HSE06 gives rhombohedral K$_6$Rb$_6$Cs$_2$Si$_4$Te$_3$F$_{24}$ (space group R$\bar{3}$m, No. 166) a calculated band gap of 2.98 eV.

r2SCAN gives TlBa2IrNb2O9 (space group R-3m) a calculated band gap of 1.42 eV.

r2SCAN gives monoclinic K$_3$Ba$_{70}$B$_{24}$O$_{72}$P$_{23}$ (space group C2/m, No. 12) a calculated band gap of 1.12 eV.

HSE06 predicts that GaAsO4 (space group P21/c) has a calculated band gap of 4.61 eV.

r2SCAN predicts that tetragonal Hf$_8$Ge$_3$Si$_5$O$_{32}$ (space group P$\bar{4}$, No. 81) has a calculated band gap of 5.25 eV.

r2SCAN predicts that rhombohedral barium ruthenate (space group R$\bar{3}$m, No. 166) has a calculated band gap of 0.14 eV.

r2SCAN predicts that tetragonal intermetallic ZrCoGa$_2$ (space group I4mm, No. 107) has a calculated band gap of 0.00 eV.

HSE06 gives tetragonal CdAg$_2$GeO$_4$ (space group I$\bar{4}$2m, No. 121) a calculated band gap of 1.29 eV.

DD-r2SCANH with spin-orbit coupling gives cubic ZnBaRbIO$_6$ (space group F$\bar{4}$3m, No. 216) a calculated band gap of 2.55 eV.

DD-r2SCANH with spin-orbit coupling gives triclinic SbI$_3$Br$_2$Cl$_6$ (space group P$\bar{1}$, No. 2) a calculated band gap of 2.94 eV.

HSE06 predicts that monoclinic K$_2$BaO$_4$ (space group C2/m, No. 12) has a calculated band gap of 3.97 eV.

HSE06 predicts that monoclinic CaTlB$_5$O$_{10}$ (space group P2$_1$/c, No. 14) has a calculated band gap of 4.00 eV.

HSE06+D3 predicts that cubic Ba$_3$SrTe$_4$ (barium strontium telluride) (space group Pm$\bar{3}$m, No. 221) has a calculated band gap of 2.22 eV.

HSE06 gives monoclinic RaMo$_6$O$_{12}$ (radium molybdenum oxide) (space group C2/m, No. 12) a calculated band gap of 1.32 eV.

r2SCAN+rVV10 gives tetragonal Ag$_2$Ba$_3$O$_4$Br$_2$ (space group I4/mmm, No. 139) a calculated band gap of 0.00 eV.

HSE06 predicts that orthorhombic TlSbO$_2$ (space group Pbcm, No. 57) has a calculated band gap of 3.02 eV.